* C9H9BN6O3 (P63/m): r2SCAN+rVV10 bulk elastic modulus 17 GPa
* Ga2ZnRuSc4 (R-3m): r²SCAN bulk elastic modulus 101 GPa
* AuScO3 (Cmmm): r²SCAN bulk elastic modulus 159 GPa
* Au3Ag5S4 (P1): r²SCAN bulk elastic modulus 30 GPa
* KTmS2 (R-3m): r²SCAN bulk elastic modulus 50 GPa
* AlPtTe4 (C2/m): r2SCAN+rVV10 bulk elastic modulus 50 GPa
* NbTaSn2S4 (P-6m2): r²SCAN bulk elastic modulus 78 GPa
* Cu3Mg2Sc2 (R-3m): r²SCAN bulk elastic modulus 70 GPa
* Cr2Ti3NbP6O24 (P1): r2SCAN+U bulk elastic modulus 129 GPa
* ZnBaSiS4 (Fdd2): r2SCAN+rVV10 bulk elastic modulus 42 GPa
* InPd8Mn2 (C2/m): r²SCAN bulk elastic modulus 158 GPa
* AuPd3Ca2 (R-3m): r²SCAN bulk elastic modulus 103 GPa